DFT results

[HSE06] NaSrGaF6 (P212121): calculated min. direct gap = 8.58 eV